Simulation summary

DFT (LDA) predicts that NiPdSi$_4$ (space group R-3m) has an electronic DOS in a window of about ±0.2 eV centered on the Fermi energy of 0.333 states/eV per atom.
SevenNet-l3i5 (machine-learned potential) predicts that CdAgNaSiO$_4$ (space group I-4) (remark: without LO-TO splitting) has a highest Γ-point phonon frequency of 823 cm⁻¹.
DFT-PBEsol predicts that MgZn3O4 (space group I4/mmm) has a formation enthalpy of -1.7 eV/atom.
hybrid DFT (HSE06) gives K$_2$GeCl$_6$ (space group I4/m) (sheared by +1.5% between the [100] and [001] axes) a calculated smallest direct gap of 3.340 eV.